DFT results

When Mn diffusing interstitially in wolfram (Pm-3n) is calculated with DFT (r2SCAN), the QTAIM (Bader) net atomic charge of Mn at the saddle point is -0.44 e, the m_Mn at the TS is 0 Bohr magnetons, the transition-state relaxation volume is 15.4 Å^3 and the shortest Mn-W interatomic distance at the saddle point is 2.06 Å.

We ran DFT (r2SCAN) on Mn diffusing by the vacancy mechanism in TiTaN2 (I41/amd) (ordered-alloy cell, substitutional defect at N as a complex with a N monovacancy) and found that its QTAIM (Bader) net atomic charge of Mn at the saddle point is -0.70 e, its m_Mn at the TS is 0 Bohr magnetons, its transition-state relaxation volume is 12.8 Å^3, its shortest Mn-N interatomic distance at the saddle point is 1.88 Å, its shortest Mn-Ti interatomic distance at the saddle point is 2.15 Å and its shortest Mn-Ta interatomic distance at the saddle point is 2.31 Å.